InAlGa2Sb3As [Pm, No. 6]; r2SCAN meta-GGA; mean distance from the Sb site to its 4 nearest neighbours: 2.693 Å
CaTlO6I [P312]; HSE06 hybrid DFT; computed smallest direct gap: 3.383 eV
ordered Hf0.25Ti0.75Se2 [P1, No. 1]; r2SCAN meta-GGA; volume: 21.6 Å³ per atom
Sr3As2O8 [R-3m]; r²SCAN+D3(BJ)-ATM; highest zone-centre vibration of the computed cell: 879.1 cm⁻¹
MgPb2Sn2Se5 [R3m]; GGA-PBEsol; density of states within about 0.2 eV of the Fermi level: 0.022 states/eV per atom
Mg2Si2PSb3 [C2]; r2SCAN meta-GGA (remark: without LO-TO splitting); highest zone-center phonon: 430 cm⁻¹
HfSnS4 [Pnc2]; WC (remark: doubtful: it includes the strain energy of another functional's geometry); formation energy: -0.88 eV per atom
barium cadmium bismuth arsenide (Ba4Cd2BiAs3) [Cm, No. 8]; GGA-PBEsol; transverse speed of sound in a polycrystal: 1.847 km/s; elastic Debye temperature: 190.5 K
HgCd3Te4 [Amm2], on the lattice of HgZn3Te4; CHGNet 0.3.0 (machine-learned potential) (remark: without LO-TO splitting); highest zone-center phonon: 162 cm⁻¹
ZnO (zinc oxide) [F-43m, No. 216], +2.4% [001] uniaxial strain, lateral dimensions fixed; GW (G0W0@r²SCAN); computed band gap: 2.22 eV; vs lab value: unstrained ZnO (zinc blende, F-43m): band gap = 3.27 eV
TaIrRhZn [I-4m2], -0.75% uniaxial strain along [001]; HSE06 hybrid DFT; density of states within about 0.2 eV of the Fermi level: 0.219 states/eV per atom; mean Fermi velocity: 8.631 10⁵ m/s; energy relative to the unstrained cell: 0.469 meV/atom; uniaxial stress, positive in tension: -1.414 GPa
SnGe2Se6 [C2/c, No. 15]; GGA-PBEsol (remark: without LO-TO splitting); highest zone-center phonon: 294 cm⁻¹
RhCu3 intermetallic [Pmmm, No. 47], at the lattice parameters of AuCu3; HSE06 hybrid DFT; magnetic moment: 0.23 μB per atom
InCu2PSe4 [I-42m, No. 121]; GGA-PBEsol; lowest optical phonon at the zone centre (negative if imaginary): 35.44 cm⁻¹
Bi3SbO2Se4 [Cm, No. 8]; GW (G0W0@r²SCAN); computed band gap: 1.53 eV
tantalum germanide (TaGe) [Cmcm, No. 63]; r2SCAN meta-GGA; formation energy: -0.05 eV per atom
B4N2PAs [P3m1, No. 156], under +2.25% shear between [11-20] and [0001]; PET-MAD-S 1.6 (machine-learned potential); energy relative to the unstrained cell: 1.864 meV/atom; shear stress: 3.060 GPa
AlW2C2 [Immm]; r2SCAN meta-GGA; density: 12.13 g/cm³; mean distance to the nearest neighbour: 2.079 Å; lattice constant a: 2.930 Å; lattice constant b: 4.167 Å; lattice constant c: 9.386 Å; mean distance from the Al site to its 4 nearest neighbours: 2.072 Å
B2PAs [I-42d, No. 122], under biaxial strain of -0.8% in the (100) plane; GFN1-xTB (tight binding); energy relative to the unstrained cell: 1.666 meV/atom; mean in-plane stress, positive in tension: -2.715 GPa
Ti3Cu [Fm-3m]; HSE12s (remark: without LO-TO splitting); highest zone-center phonon: 273 cm⁻¹
AuInAg2 intermetallic [P4/mmm, No. 123]; PET-OMat-S (machine-learned potential); elastic constant C44: 15.92 GPa; Poisson's ratio (Hill average): 0.421; longitudinal speed of sound in a polycrystal: 2.755 km/s; transverse speed of sound in a polycrystal: 1.017 km/s; elastic Debye temperature: 128.1 K
ordered InP0.6As0.4 [R3m, No. 160]; r²SCAN+rVV10 (remark: doubtful: it includes the strain energy of another functional's geometry); formation energy: -0.35 eV per atom
K4NaAg3O4 [I-42m]; GGA-PBEsol; formation energy: -0.65 eV per atom
ScZrN [P3m1]; PET-OMAD-S (machine-learned potential); formation energy: -1.41 eV per atom
lanthanum nickel silicide (LaNiSi2) [R-3m, No. 166]; r2SCAN meta-GGA; formation energy: -0.80 eV per atom
palladium aluminum antimonide (PdAlSb) [F-43m, No. 216], at the lattice parameters of NiAlSb; HSE06 hybrid DFT (remark: without LO-TO splitting); highest zone-center phonon: 282 cm⁻¹
CaGaPO [P3m1, No. 156]; GGA-PBEsol; volume: 17.5 Å³ per atom
Ge3SSeTe [Cm]; PET-OMat-S (machine-learned potential); shear modulus (Hill average): 18.49 GPa; Young's modulus (Hill average): 46.54 GPa; Poisson's ratio (Hill average): 0.258; longitudinal speed of sound in a polycrystal: 3.329 km/s; transverse speed of sound in a polycrystal: 1.900 km/s; elastic Debye temperature: 216.0 K
In2PbBi2 [C2/m]; DFT-LDA (remark: doubtful); density of states within about 0.2 eV of the Fermi level: 0.376 states/eV per atom
iron cobalt germanide (Fe3Co4Ge) [P4/mmm, No. 123], pressure: 8 GPa; r2SCAN meta-GGA; density of states within about 0.2 eV of the Fermi level: 0.302 states/eV per atom; spin polarisation near the Fermi level: -0.33 %; largest spin moment on one atom: 3.126 μB
lithium copper titanium telluride (LiCu3TiTe4) [P-43m, No. 215]; PET-MAD-S 1.6 (machine-learned potential) (remark: without LO-TO splitting); highest zone-center phonon: 311 cm⁻¹
Sb4Se4I3Cl [Cm, No. 8]; DFT-LDA; computed band gap: 0.53 eV